## orthorhombic AgSn [Cmcm]
DFT-r2SCAN results
mean Bader charge on silver atoms: -0.27 e
mean Bader charge on tin atoms: 0.27 e

## orthorhombic Y2(SO4)3 [Pbcn]
DFT-r2SCAN results
mean Bader charge on yttrium atoms: 2.41 e
mean Bader charge on sulfur atoms: 4.16 e
mean Bader charge on oxygen atoms: -1.44 e

## monoclinic Ba3Cu4Si2 [C2/m]
DFT-r2SCAN results
mean Bader charge on barium atoms: 1.13 e
mean Bader charge on copper atoms: -0.53 e
mean Bader charge on silicon atoms: -0.64 e

## Sr2AgIn2 [Amm2]
DFT-r2SCAN results
mean Bader charge on strontium atoms: 1.31 e
mean Bader charge on silver atoms: -0.82 e
mean Bader charge on indium atoms: -0.90 e

## rhombohedral Y3Fe7Al2 [R-3m]
DFT-r2SCAN results
mean Bader charge on yttrium atoms: 1.50 e
mean Bader charge on iron atoms: -0.79 e
mean Bader charge on aluminum atoms: 0.53 e

## orthorhombic Eu3Au [Pnma]
DFT-r2SCAN results
mean Bader charge on europium atoms: 0.68 e
mean Bader charge on gold atoms: -2.03 e

## cubic DyRuGa3 [Pm-3m]
DFT-r2SCAN results
mean Bader charge on dysprosium atoms: 1.49 e
mean Bader charge on ruthenium atoms: -0.98 e
mean Bader charge on gallium atoms: -0.17 e

## Ni2CrSe6 [C2/m]
r²SCAN+rVV10 results
mean Bader charge on nickel atoms: 0.49 e
mean Bader charge on chromium atoms: 1.21 e
mean Bader charge on selenium atoms: -0.37 e

## tetragonal Ca2AgZn7 [P-4m2]
DFT-r2SCAN results
mean Bader charge on calcium atoms: 1.40 e
mean Bader charge on silver atoms: -0.56 e
mean Bader charge on zinc atoms: -0.32 e

## cubic Pd7Ga [Fm-3m]
DFT-r2SCAN results
mean Bader charge on palladium atoms: -0.10 e
mean Bader charge on gallium atoms: 0.68 e

## monoclinic La4GaTe2Se [P2/m]
r²SCAN+rVV10 results
mean Bader charge on lanthanum atoms: 1.51 e
mean Bader charge on gallium atoms: -1.83 e
mean Bader charge on tellurium atoms: -1.36 e
mean Bader charge on selenium atoms: -1.47 e

## trigonal RbBiHgCl6 [P-31c]
r²SCAN+rVV10 results
mean Bader charge on rubidium atoms: 0.88 e
mean Bader charge on bismuth atoms: 1.76 e
mean Bader charge on mercury atoms: 0.97 e
mean Bader charge on chlorine atoms: -0.60 e

## tetragonal Y2CoIrB2N2 [P-4m2]
DFT-r2SCAN results
mean Bader charge on yttrium atoms: 1.96 e
mean Bader charge on cobalt atoms: -0.01 e
mean Bader charge on iridium atoms: -0.99 e
mean Bader charge on boron atoms: 0.64 e
mean Bader charge on nitrogen atoms: -2.10 e

## orthorhombic CeIr3Si2 [Imma]
DFT-r2SCAN results
mean Bader charge on cerium atoms: 1.65 e
mean Bader charge on iridium atoms: -1.27 e
mean Bader charge on silicon atoms: 1.08 e

## rhombohedral LaYCo17 [R3m]
DFT-r2SCAN results
mean Bader charge on lanthanum atoms: 1.40 e
mean Bader charge on yttrium atoms: 1.71 e
mean Bader charge on cobalt atoms: -0.18 e

## tetragonal V2Pd9Ga [P4/mmm]
DFT-r2SCAN results
mean Bader charge on vanadium atoms: 1.30 e
mean Bader charge on palladium atoms: -0.36 e
mean Bader charge on gallium atoms: 0.66 e

## NaCr5Se8 [C2/m]
DFT-r2SCAN results
mean Bader charge on sodium atoms: 0.90 e
mean Bader charge on chromium atoms: 1.25 e
mean Bader charge on selenium atoms: -0.90 e

## monoclinic Ca4Ir8P7 [P21/m]
DFT-r2SCAN results
mean Bader charge on calcium atoms: 1.42 e
mean Bader charge on iridium atoms: -0.56 e
mean Bader charge on phosphorus atoms: -0.17 e

## tetragonal Ca2FeAgN [P4/mmm]
DFT-r2SCAN results
mean Bader charge on calcium atoms: 1.36 e
mean Bader charge on iron atoms: 0.23 e
mean Bader charge on silver atoms: -1.25 e
mean Bader charge on nitrogen atoms: -1.70 e

## tetragonal LaCo4Ge6 [I-42m]
DFT-r2SCAN results
mean Bader charge on lanthanum atoms: 1.48 e
mean Bader charge on cobalt atoms: -0.26 e
mean Bader charge on germanium atoms: -0.07 e

## cubic LaB6 [Pm-3m]
DFT-r2SCAN results
mean Bader charge on lanthanum atoms: 1.76 e
mean Bader charge on boron atoms: -0.29 e

## tetragonal Fr2WF6 [I4/mmm]
r²SCAN+U results
mean Bader charge on francium atoms: 0.96 e
mean Bader charge on tungsten atoms: 2.70 e
mean Bader charge on fluorine atoms: -0.77 e

## C4H10O2SSn [Pnma]
r²SCAN+rVV10 results
mean Bader charge on tin atoms: 1.87 e
mean Bader charge on hydrogen atoms: 0.04 e
mean Bader charge on carbon atoms: 0.18 e
mean Bader charge on oxygen atoms: -1.28 e
mean Bader charge on sulfur atoms: -0.46 e

## monoclinic KTlSn2Cl6 [C2/c]
r²SCAN+rVV10 results
mean Bader charge on potassium atoms: 0.87 e
mean Bader charge on thallium atoms: 0.76 e
mean Bader charge on tin atoms: 1.29 e
mean Bader charge on chlorine atoms: -0.70 e